{"compound": "LiScZrS4", "space_group": "Imma", "method": "r²SCAN shifted to the HSE06 gap", "calculated onset above band gap [eV]": 0.16, "onset of direct absorption at 10 per μm [eV]": 2.92, "direct absorption at 589 nm [per μm]": 0.97, "efficiency of an ideal solar cell 0.5 μm thick by direct absorption [%]": 18.7}
{"compound": "CsNaMg2P2", "space_group": "P4mm", "method": "r²SCAN+rVV10 shifted to the HSE06 gap", "calculated onset above band gap [eV]": 0.11, "onset of direct absorption at 10 per μm [eV]": 2.62, "direct absorption at 589 nm [per μm]": 2.6, "efficiency of an ideal solar cell 0.5 μm thick by direct absorption [%]": 22.1}
{"compound": "Li2Ba2PuO6", "space_group": "R-3m", "method": "r²SCAN shifted to the HSE06 gap", "calculated onset above band gap [eV]": 0.15, "onset of direct absorption at 10 per μm [eV]": 4.20, "direct absorption at 589 nm [per μm]": 0.00, "efficiency of an ideal solar cell 0.5 μm thick by direct absorption [%]": 3.7}
{"compound": "BaGa2Te4", "space_group": "I422", "method": "r²SCAN+rVV10 shifted to the HSE06 gap", "calculated onset above band gap [eV]": 1.19, "onset of direct absorption at 10 per μm [eV]": 2.55, "direct absorption at 589 nm [per μm]": 0.31, "efficiency of an ideal solar cell 0.5 μm thick by direct absorption [%]": 8.3}
{"compound": "Ba6Te2Se3S", "space_group": "C2/m", "method": "r²SCAN+rVV10 shifted to the HSE06 gap", "calculated onset above band gap [eV]": 0.32, "onset of direct absorption at 10 per μm [eV]": 3.06, "direct absorption at 589 nm [per μm]": 0.00, "efficiency of an ideal solar cell 0.5 μm thick by direct absorption [%]": 7.4}
{"compound": "RuSe2Br6", "space_group": "C2/m", "method": "r²SCAN+rVV10 shifted to the HSE06 gap", "calculated onset above band gap [eV]": 0.35, "onset of direct absorption at 10 per μm [eV]": 2.61, "direct absorption at 589 nm [per μm]": 0.00, "efficiency of an ideal solar cell 0.5 μm thick by direct absorption [%]": 13.7}
{"compound": "Na4FeU3N8", "space_group": "C2/m", "method": "r²SCAN shifted to the HSE06 gap", "calculated onset above band gap [eV]": 0.04, "onset of direct absorption at 10 per μm [eV]": 2.40, "direct absorption at 589 nm [per μm]": 1.2, "efficiency of an ideal solar cell 0.5 μm thick by direct absorption [%]": 24.4}
{"compound": "LaMgCuP2", "space_group": "P3m1", "method": "r²SCAN shifted to the HSE06 gap", "calculated onset above band gap [eV]": 0.79, "onset of direct absorption at 10 per μm [eV]": 2.04, "direct absorption at 589 nm [per μm]": 18, "efficiency of an ideal solar cell 0.5 μm thick by direct absorption [%]": 12.5}